First-principles data

Q: What does r2SCAN give for the neutral Ga_Sb defect (next to 4 Ga) in trigonal GaAlAsSb (P3m1) (36-atom cell)?
A: The mean outward shift of the defect site's first shell of neighbours is -0.157 Å and the largest shift of a host atom is 0.179 Å.

Q: What does r2SCAN give for the neutral V_P defect in trigonal In2Ga2PSb3 (P3m1) (32-atom cell)?
A: The mean outward shift of the defect site's first shell of neighbours is -0.277 Å and the largest shift of a host atom is 0.803 Å.

Q: What does r2SCAN give for the neutral V_Hf defect (site 7 of 7) in monoclinic Hf7TaC6N2 (Cm) (48-atom cell)?
A: The mean outward shift of the defect site's first shell of neighbours is 0.102 Å and the largest shift of a host atom is 0.111 Å.

Q: What does PBEsol give for the neutral V_Ge defect in trigonal TaGe2 (P3112) (27-atom cell)?
A: The mean outward shift of the defect site's first shell of neighbours is -0.040 Å and the largest shift of a host atom is 0.192 Å.

Task: estimate the r2SCAN result for the neutral V_Ta defect (site 2 of 3) in hexagonal TaMoC2 (P-6) (36-atom cell).
Answer: mean outward shift of the defect site's first shell of neighbours 0.124 Å and largest shift of a host atom 0.143 Å

Q: What does r2SCAN give for the neutral Ru_V defect in tetragonal VRu3Si2 (P4/mmm) (24-atom cell) (remark: doubtful: the result may have an error that comes from the set-up or the analysis)?
A: The mean outward shift of the defect site's first shell of neighbours is 0.015 Å.

Q: What does r2SCAN give for the neutral Pd_Hf defect in orthorhombic HfPdSi (Pnma) (24-atom cell)?
A: The mean outward shift of the defect site's first shell of neighbours is -0.017 Å and the largest shift of a host atom is 0.081 Å.

Task: estimate the r2SCAN result for the neutral Ir_Si defect in rhombohedral Ca2Ir3Si (R-3m) (24-atom cell).
Answer: mean outward shift of the defect site's first shell of neighbours 0.083 Å and largest shift of a host atom 0.102 Å